Simulation summary

At the DFT (PBE) level, KAgTe (space group P4/nmm) (+0.5% uniaxial strain along [100]) shows a strain energy per atom of 0.088 meV atom⁻¹ and a uniaxial stress (tension positive) of 0.177 GPa.
At the DFT (PBE) level, Ga₂TiO₅ (space group C2/c, No. 15) (+1.6% uniaxial deformation along [010]) shows a strain energy per atom of 1.707 meV atom⁻¹ and a uniaxial stress (tension positive) of 3.401 GPa.
According to GFN1-xTB (tight binding), zinc-blende silicon carbide (under biaxial strain of +1% in the (111) plane) has a strain energy per atom of 3.407 meV atom⁻¹ and an average in-plane stress (tensile positive) of 4.763 GPa.
At the DFT (PBE) level, B₅N₂P₃ (space group Imm2, No. 44) (under biaxial strain of +2% in the (010) plane) shows a strain energy per atom of 10.97 meV atom⁻¹ and an average in-plane stress (tensile positive) of 9.625 GPa.